Calculations on TaV2Se6 (space group C2/m, No. 12) with r2SCAN+rVV10 yield a magnetization M of 0.3 μB/atom.
With r2SCAN, we obtain for VNiRhZn (space group P4mm, No. 99) a magnetization M of 0.5 μB/atom.
With r2SCAN+U, we obtain for La4Co3MnO12 (space group P-1, No. 2) a magnetization M of 0.5 μB/atom.
With r2SCAN, we obtain for MnPd8Cu2 (space group C2/m, No. 12) a magnetization M of 0.0 μB/atom.
With r2SCAN, we obtain for Ba2YbSbO6 (space group Fm-3m, No. 225) a magnetization M of 0.1 μB/atom.
With r2SCAN, we obtain for Fe2Co3Ni (space group Cmmm, No. 65) a magnetization M of 2.0 μB/atom.
With r2SCAN+U+rVV10, we obtain for NH4VBr3 (space group P63) a magnetization M of 0.0 μB/atom.
With r2SCAN+U, we obtain for NiMn3Am4O12 (space group P-1, No. 2) a magnetization M of 0.5 μB/atom.